Calculated properties

* Ba2CaCuMo2F14 [C2/c]: r2SCAN+U formation energy -3.32 eV/atom
* NaLi2Sb3S6 [C2/m]: DFT (r2SCAN) quadrupole coupling size (Li) 0.068 MHz, highest NQR line (Li) 0.037 MHz
* orthorhombic Au4Y3Si4 [Immm]: DFT (r2SCAN) mean interband ε2 from 800 to 2500 nm 22
* tetragonal Au5MgGe [P4/mmm]: DFT (r2SCAN) mean interband ε2 from 800 to 2500 nm 31
* monoclinic SnNa2Se3 [P21/c]: r2SCAN+rVV10 nearest neighbours (Sn–Se) 2.49 Å, nearest neighbours (Na–Se) 2.92 Å
* rhombohedral HoLiSe2 [R-3m]: DFT (r2SCAN) (remark: 4f levels left out) gap slope with pressure -91.3 meV/GPa, theoretical gap slope with log volume 4.04 eV, theoretical least direct gap slope with log volume 2.17 eV, hydrostatic bulk modulus 44.3 GPa
* monoclinic RhSbO4 [P21/c]: r2SCAN shifted to the HSE06 gap refractive index at long wavelengths 2.34, electronic permittivity 5.50, refractive index at 589 nm 2.48, birefringence at long wavelengths 0.189, birefringence at 589 nm 0.203, onset of direct absorption at 1 per μm 2.55 eV
* Li2Cu2TeO6 [C2/m]: DFT (r2SCAN) elastic constant (C44) 25.9 GPa, elastic constant (C55) 33.1 GPa, elastic constant (C66) 65.3 GPa, elastic constant (C15) 11.5 GPa, elastic constant (C25) -7.5 GPa, elastic constant (C35) -9.5 GPa
* PdPtTe3 [R-3m]: r2SCAN+rVV10 interband ε2 (0.5 eV) 57, interband ε2 (0.75 eV) 66, interband ε2 (1 eV) 63, interband ε2 (1.25 eV) 44, interband ε2 (1.5 eV) 33, interband ε2 (2 eV) 23
* rhombohedral HfMn2CaO6 [R3]: r2SCAN+U mean Bader basin volume (Ca) 11.5 Å³, mean Bader basin volume (Mn) 8.2 Å³, mean Bader basin volume (Hf) 10.4 Å³, mean Bader basin volume (O) 13.0 Å³
* orthorhombic Al4IrRhY2 [Amm2]: DFT (r2SCAN) (remark: metallic, and in good metals electrons carry most of the heat) bulk over shear modulus 2.14, longitudinal sound speed 5.00 km/s, transverse sound speed 2.68 km/s, mean sound speed 3.00 km/s, Debye temperature 335 K, minimum lattice thermal conductivity 0.81 W/(m K)
* monoclinic RhSr2F8 [C2/m]: DFT (r2SCAN) mean spins with what they induce (Rh) 1 μB
* monoclinic RhMnAs6 [C2/m]: DFT (r2SCAN) largest spin moment within a sphere 2.97 μB, mean spin splitting in the top 1 eV of filled states 0.078 eV, mean spin splitting in the bottom 1 eV of empty states 0.13 eV, largest spin polarisation of a current 11 %, best other order less best altermagnet 64 meV per magnetic atom
* orthorhombic AgHfSc [Cmcm]: DFT (r2SCAN) field gradient Vzz (Sc) -2.40 ×10²¹ V/m², field gradient's asymmetry (Sc) 0.26, quadrupole coupling size (Sc) 12.8 MHz, highest NQR line (Sc) 2.72 MHz, field gradient Vzz (Hf) -14.7 ×10²¹ V/m², field gradient's asymmetry (Hf) 0.69
* La2Ni4SbAs3 [P-4m2]: DFT (r2SCAN) field gradient Vzz (La) 2.45 ×10²¹ V/m², field gradient's asymmetry (La) 0.70, quadrupole coupling size (La) 12.2 MHz, highest NQR line (La) 2.48 MHz, field gradient Vzz (Sb) -21.5 ×10²¹ V/m², field gradient's asymmetry (Sb) 0.00
* Ni4Pt15Cu [P4/mmm]: DFT (r2SCAN) nearest neighbours (Ni–Pt) 2.71 Å, nearest neighbours (Pt–Cu) 2.72 Å, nearest neighbours (Pt–Pt) 2.72 Å
* hexagonal Al3In2RhSc3 [P-62m]: DFT (r2SCAN) nearest neighbours (Rh–Al) 2.63 Å, nearest neighbours (In–Al) 2.75 Å, nearest neighbours (Sc–Rh) 2.76 Å
* tetragonal ZnPdNiHf [I-4m2]: DFT (r2SCAN) field gradient Vzz (Hf) 3.81 ×10²¹ V/m², field gradient's asymmetry (Hf) 0.00, quadrupole coupling size (Hf) 310 MHz, highest NQR line (Hf) 66.5 MHz, field gradient Vzz (Ni) -4.14 ×10²¹ V/m², field gradient's asymmetry (Ni) 0.00
* orthorhombic AlMnTlF6 [Imma]: r2SCAN+U nearest neighbours (Al–F) 1.79 Å, nearest neighbours (Mn–F) 2.09 Å, nearest neighbours (Tl–F) 2.72 Å
* tetragonal Pd14MgSb [P4/mmm]: DFT (r2SCAN) mean Bader charge (Mg) 1.62 e, mean Bader charge (Pd) -0.17 e, mean Bader charge (Sb) 0.74 e
* Ca2PtBi [P4/mmm]: r2SCAN+rVV10 mean Bader charge (Ca) 1.35 e, mean Bader charge (Pt) -1.65 e, mean Bader charge (Bi) -1.05 e
* Nb4W2Mo3 [P-3m1]: DFT (r2SCAN) shear modulus 92.8 GPa, Young's modulus 246 GPa, Poisson ratio 0.33, density 11.4 g/cm³, hydrostatic bulk modulus 238 GPa, universal anisotropy index 0.45
* Y5Ru2In [I4/mcm], 99Ru Mössbauer spectrum: DFT (r2SCAN) isomer shift against Ru metal (Ru) 0.23 mm/s, quadrupole coupling (Ru) -0.48 mm/s, field gradient Vzz (Ru) -6.22 ×10²¹ V/m², field gradient's asymmetry (Ru) 0.13
* C9H16N2O3 [P-1]: r2SCAN+rVV10 shifted to the HSE06 gap refractive index at long wavelengths 1.61, electronic permittivity 2.58, refractive index at 589 nm 1.62, birefringence at long wavelengths 0.155, birefringence at 589 nm 0.166, Abbe number 52
* tetragonal V5Sr3O12 [I41/acd]: r2SCAN+U energy above hull 32 meV/atom, density 4.57 g/cm³
* Hf2ZnSi [P21/m]: DFT (r2SCAN) permittivity at 633 nm (ε1) 5.0, permittivity at 633 nm (ε2) 16
* monoclinic SnTeSe4 [P2/m]: r2SCAN+rVV10 elastic constant (C44) 9.0 GPa, elastic constant (C55) 7.6 GPa, elastic constant (C66) 27.2 GPa, elastic constant (C15) 3.0 GPa, elastic constant (C25) -3.0 GPa, elastic constant (C35) -0.2 GPa
* tetragonal InPd2Mg3 [P4/mmm]: DFT (r2SCAN) nearest neighbours (Mg–Pd) 2.72 Å, nearest neighbours (In–In) 3.10 Å
* tetragonal Cu2Sc [I4/mmm]: DFT (r2SCAN) volume 14.8 Å³/atom
* Mg3FeCr8O16 [P1]: r2SCAN+U gap slope with pressure 1.1 meV/GPa, theoretical gap slope with log volume -0.21 eV, log moment slope with log volume 0.20, hydrostatic bulk modulus 188 GPa
* orthorhombic AlNi2 [Pnma]: DFT (r2SCAN) mean Bader basin volume (Ni) 14.3 Å³, mean Bader basin volume (Al) 5.3 Å³
* La3Cu8Zn [P3m1]: DFT (r2SCAN) electrons per atom (filled shells, Zn 3d) 10, band centre from the Fermi level (filled shells, Zn 3d) -7.36 eV